the V3PdCu(1 1 0) surface (I4mm, #107) (6.4 Å thick film) was studied in HSEsol, where its density of states within about 0.2 eV of the Fermi level equals 0.619 states/eV per atom. Within r2SCAN meta-GGA, a neutral Mn-on-Zn antisite (6-fold site) in MnZn2WO6 (R3) (40-atom cell, from the pure elements) (remark: not the ground state) is found to have a formation energy of -0.85 eV. Within PBEsol+DMFT, Ti4V2C3N3 (P3m1, #156) is found to have a largest lasting moment of a d shell in the paramagnet of 0.263 μB and a largest instantaneous moment of a d shell of 1.775 μB. Within r2SCAN+rVV10, a sheet of NbCr2Se6 (C2/m) (1 layer) is found to have a mean distance to the nearest neighbour of 2.508 Å, a height between the outermost atoms of 3.224 Å, a lattice constant a of 3.498 Å and a lattice constant b of 17.98 Å. Within PET-OMat-S (machine-learned potential), Cd4SnS4Se (R3m, #160) is found to have a volume of 22.2 Å³/atom. Neutral Sb on the In site (Sb_In) (site 5 of 6) in In6GaSb7 (P1, #1) (relative to the pure elements, supercell of 28 atoms) was studied in PET-MAD-S 1.6 (machine-learned potential), where its formation energy equals 1.48 eV. Within AM05, Mo incorporated on the Ti sublattice (Mo_Ti) (next to 3 Ni and 11 Ti) in Ti13Ni2 (P-1, #2) (3.85% Mo doping) is found to have a density of states within about 0.4 eV of the Fermi level of 1.333 states/eV per atom. Fe substituting for Ru in WRuNi2 (I-4m2) (1 in 8) was studied in DFT (PBEsol), where its substitution energy equals 0.16 eV. P incorporated on the Te sublattice (P_Te) (site 1 of 2) in Hf5S2Se6Te2 (P3m1, #156) (1 out of 6) was studied in rev-vdW-DF2, where its density of states within about 0.4 eV of the Fermi level equals 0.162 states/eV per atom. Y5ZrN6 (C2/m) was studied in r2SCAN+SOC (remark: doubtful: it includes the strain energy of another functional's geometry), where its formation energy equals -1.99 eV/atom. the TiCo4Ge6(0 0 1) surface (I-42m, #121) (12.7 Å thick film) was studied in HSE06 hybrid DFT, where its density of states within about 0.2 eV of the Fermi level equals 0.369 states/eV per atom. the PtCu3(0001) surface (P6_3/mmc, #194) (10.6 Å thick film) was studied in DFT (PBEsol) (remark: doubtful), where its density of states within about 0.2 eV of the Fermi level equals 0.428 states/eV per atom. Within mBEEF, S incorporated on the N sublattice (S_N) (next to 6 Ta) in Ta2Nb4C3N3 (P-3m1, #164) (1 out of 12) (remark: doubtful: it includes the strain energy of another functional's geometry) is found to have a substitution energy of 2.05 eV. Within DFT (PBEsol), Mg3ZnCd6S2Te8 (P1) (remark: doubtful: it relaxed to a cell whose proportions differ from the given one's by over 8%) is found to have a mean electron effective mass of 0.10 m_e. Within r2SCAN meta-GGA, N incorporated on the C sublattice (N_C) (next to 4 Si) in WSi2C3 (P3m1, #156) (1 out of 12) is found to have a lattice constant a of 3.071 Å, a lattice constant c of 8.137 Å, a mean distance from the doped site to its 4 nearest neighbours of 1.924 Å and a change in volume per atom of -1.091 %. Within HSE12s+SOC, ThIr2Ge2 (P4/nmm) is found to have a calculated band gap of 0.00 eV.